According to r2SCAN-D4//ωB97X-D3(BJ), the gas-phase dissociative ionization e⁻ + NbPhCl4 → NbCl4⁺ + Ph + 2 e⁻ (remark: not checked against measurements) has a thermochemical threshold energy at 0 K of 9.68 eV.
At the ωB97M-V//ωB97X-D3(BJ) level, the gas-phase dissociative ionization e⁻ + V(NMe2)3 → V(NMe2)2 + NMe2⁺ (rearranged) + 2 e⁻ (remark: not checked against measurements) shows a thermochemical threshold energy at 0 K of 8.79 eV.
According to CCSD(T)//ωB97X-D3(BJ), the gas-phase dissociative electron attachment e⁻ + TeMe(NiPr2) → Te(NiPr2)⁻ + CH3 (remark: not checked against measurements) has a thermochemical threshold energy at 0 K of 0.47 eV.
According to CCSD(T)//ωB97X-D3(BJ), the gas-phase dissociative ionization e⁻ + GeCl2(OEt) → GeCl2⁺ + OEt + 2 e⁻ (remark: not checked against measurements; a structure keeps a stray imaginary mode) has a thermochemical threshold energy at 0 K of 11.93 eV.
According to PBE0-D3(BJ)//ωB97X-D3(BJ), the gas-phase ion-pair formation e⁻ + PtCl2(tmeda) → PtCl2⁻ + tmeda⁺ + e⁻ (tmeda: tetramethylethylenediamine) (remark: not checked against measurements) has a thermochemical threshold energy at 0 K of 6.62 eV.
At the PBE0-D3(BJ)//ωB97X-D3(BJ) level, the gas-phase dissociative ionization e⁻ + SeCl(OtBu) → SeCl + OtBu⁺ (rearranged) + 2 e⁻ (remark: not checked against measurements) shows a thermochemical threshold energy at 0 K of 8.21 eV.
At the r2SCAN-D4//ωB97X-D3(BJ) level, the gas-phase dissociative ionization e⁻ + P(NEt2)2(OH) → P(NEt2)(OH) + NEt2⁺ (rearranged) + 2 e⁻ (remark: not checked against measurements) shows a thermochemical threshold energy at 0 K of 7.96 eV.
At the r2SCAN-D4//ωB97X-D3(BJ) level, the gas-phase dissociative electron attachment e⁻ + Sc(NH2)(OiPr)2 → Sc(OiPr)2 + NH2⁻ (remark: not checked against measurements) shows a thermochemical threshold energy at 0 K of 3.51 eV.
According to PBE0-D3(BJ)//ωB97X-D3(BJ), the gas-phase dissociative ionization e⁻ + V(OH)(OEt)3 → V(OH)(OEt)2 + OEt⁺ (rearranged) + 2 e⁻ (remark: not checked against measurements) has a thermochemical threshold energy at 0 K of 9.71 eV.
According to B2GP-PLYP-D3(BJ)//ωB97X-D3(BJ), the gas-phase ion-pair formation e⁻ + Si(NH2)(NMe2) → Si(NH2)⁻ + NMe2⁺ (rearranged) + e⁻ (remark: not checked against measurements; a ground state's spin is unsure) has a thermochemical threshold energy at 0 K of 9.52 eV.
According to ωB97M-V//ωB97X-D3(BJ), the gas-phase dissociative ionization e⁻ + Zr(NMe2)3(O2CH) → Zr(NMe2)3⁺ + O2CH + 2 e⁻ (remark: not checked against measurements) has a thermochemical threshold energy at 0 K of 10.95 eV.
According to CCSD(T)//ωB97X-D3(BJ), the gas-phase ion-pair formation e⁻ + SiMe3(tBu) → SiMe2(tBu)⁺ + CH3⁻ + e⁻ (remark: not checked against measurements) has a thermochemical threshold energy at 0 K of 9.99 eV.
At the PBE0-D3(BJ)//ωB97X-D3(BJ) level, the gas-phase dissociative electron attachment e⁻ + NbF5(py) → NbF4(py) + F⁻ (py: pyridine) (remark: not checked against measurements) shows a thermochemical threshold energy at 0 K of 2.03 eV.
At the ωB97M-V//ωB97X-D3(BJ) level, the gas-phase dissociative electron attachment e⁻ + RuH(iPr-amd)(CO)2 → RuH(iPr-amd)(CO)⁻ + CO (iPr-amd: N,N'-diisopropylacetamidinato) (remark: not checked against measurements) shows a thermochemical threshold energy at 0 K of 0.63 eV.
According to PBE0-D3(BJ)//ωB97X-D3(BJ), the gas-phase dissociative electron attachment e⁻ + SbMe2(NEtMe) → SbMe2 + NEtMe⁻ (remark: not checked against measurements) has a thermochemical threshold energy at 0 K of 1.60 eV.
According to PBE0-D3(BJ)//ωB97X-D3(BJ), the gas-phase ion-pair formation e⁻ + CrCp(CO)(NO) → Cr(CO)(NO)⁺ + Cp⁻ + e⁻ (remark: not checked against measurements) has a thermochemical threshold energy at 0 K of 9.09 eV.
According to ωB97M-V//ωB97X-D3(BJ), the gas-phase dissociative ionization e⁻ + Si(OMe)3(dmae) → Si(OMe)3 + dmae⁺ (rearranged) + 2 e⁻ (dmae: 2-dimethylaminoethoxo) (remark: not checked against measurements) has a thermochemical threshold energy at 0 K of 10.10 eV.
According to B2GP-PLYP-D3(BJ)//ωB97X-D3(BJ), the gas-phase dissociative ionization e⁻ + MnCp(CO)(CNMe) → Mn(CO)(CNMe)⁺ + Cp + 2 e⁻ (CNMe: methyl isocyanide) (remark: not checked against measurements; a ground state's spin is unsure; spin-contaminated) has a thermochemical threshold energy at 0 K of 8.85 eV.
According to B2GP-PLYP-D3(BJ)//ωB97X-D3(BJ), the gas-phase ion-pair formation e⁻ + W(CO)4(NCMe) → W(CO)4⁻ + MeCN⁺ + e⁻ (NCMe: acetonitrile) (remark: not checked against measurements) has a thermochemical threshold energy at 0 K of 11.75 eV.
At the B2GP-PLYP-D3(BJ)//ωB97X-D3(BJ) level, the gas-phase dissociative electron attachment e⁻ + S(NEt2)2 → S(NEt2)⁻ + NEt2 (remark: not checked against measurements) shows a thermochemical threshold energy at 0 K of 0.74 eV.
At the CCSD(T)//ωB97X-D3(BJ) level, dissociative electron capture by gaseous FeCl₂(CO)₂ to form the FeCl₂(CO)⁻ anion and neutral CO (remark: not checked against measurements; spin-contaminated) shows a thermochemical threshold energy at 0 K of -1.81 eV.
At the ωB97M-V//ωB97X-D3(BJ) level, the gas-phase dissociative ionization e⁻ + NbF5(PMe3) → NbF4(PMe3)⁺ + F + 2 e⁻ (remark: not checked against measurements) shows a thermochemical threshold energy at 0 K of 12.04 eV.
At the ωB97M-V//ωB97X-D3(BJ) level, the gas-phase dissociative ionization e⁻ + Co(CO)(NO)(PMe3) → Co(NO)(PMe3)⁺ + CO + 2 e⁻ (remark: not checked against measurements; spin-contaminated; a ground state's spin is unsure) shows a thermochemical threshold energy at 0 K of 7.17 eV.
According to r2SCAN-D4//ωB97X-D3(BJ), the gas-phase dissociative electron attachment e⁻ + Mg(EtCp)(NH2) → Mg(NH2) + EtCp⁻ (remark: not checked against measurements) has a thermochemical threshold energy at 0 K of 1.73 eV.
At the CCSD(T)//ωB97X-D3(BJ) level, the gas-phase dissociative electron attachment e⁻ + SbCl3(NHMe2) → SbCl2(NHMe2) + Cl⁻ (remark: not checked against measurements) shows a thermochemical threshold energy at 0 K of -0.01 eV.
According to ωB97M-V//ωB97X-D3(BJ), the gas-phase ion-pair formation e⁻ + Co(vtms)(CO)2(NO) → Co(vtms)(CO)2⁺ + NO⁻ + e⁻ (vtms: vinyltrimethylsilane) (remark: not checked against measurements; far from the other functionals; spin-contaminated) has a thermochemical threshold energy at 0 K of 7.41 eV.
According to CCSD(T)//ωB97X-D3(BJ), the gas-phase dissociative ionization e⁻ + GaMe2(NMe2) → GaMe2 + NMe2⁺ (rearranged) + 2 e⁻ (remark: not checked against measurements) has a thermochemical threshold energy at 0 K of 9.31 eV.
At the B2GP-PLYP-D3(BJ)//ωB97X-D3(BJ) level, the gas-phase dissociative ionization e⁻ + YCl3(NMe3) → YCl3 + NMe3⁺ + 2 e⁻ (remark: not checked against measurements) shows a thermochemical threshold energy at 0 K of 9.57 eV.
At the CCSD(T)//ωB97X-D3(BJ) level, the gas-phase ion-pair formation e⁻ + Ni(NMe2) → Ni⁻ + NMe2⁺ (rearranged) + e⁻ (remark: not checked against measurements; spin-contaminated) shows a thermochemical threshold energy at 0 K of 6.99 eV.
At the PBE0-D3(BJ)//ωB97X-D3(BJ) level, the gas-phase dissociative electron attachment e⁻ + AlMe2(hmds) → AlMe2⁻ + hmds (hmds: bis(trimethylsilyl)amido) (remark: not checked against measurements) shows a thermochemical threshold energy at 0 K of 3.92 eV.
At the B2GP-PLYP-D3(BJ)//ωB97X-D3(BJ) level, the gas-phase dissociative ionization e⁻ + Fe(CO)4(NMe3) → Fe(CO)4⁺ + NMe3 + 2 e⁻ (remark: not checked against measurements; the double hybrid and the other functionals disagree; a ground state's spin is unsure) shows a thermochemical threshold energy at 0 K of 10.06 eV.
At the PBE0-D3(BJ)//ωB97X-D3(BJ) level, the gas-phase dissociative ionization e⁻ + S(OH)(OtBu) → S(OtBu)⁺ (as loosely held pieces) + OH + 2 e⁻ (remark: not checked against measurements) shows a thermochemical threshold energy at 0 K of 10.81 eV.